First-principles data

bare monoclinic-phase HfO2 (001) substrate, B atom (bonded to 3 F, and to O of the surface) of intact adsorbed BF3, adsorbate coverage of 0.95 per nm²
functional: PBEsol ΔSCF on r2SCAN+rVV10 geometries
remark: not checked against measurements; the surface is metastable, as it has a lower form; partly dissociated, with a bond stretched by over 18%; at best metastable, as a reacted form is lower; a bond of the surface opens
B 1s binding energy shift relative to B bonded to 3 F in gas-phase BF3: -2.77 eV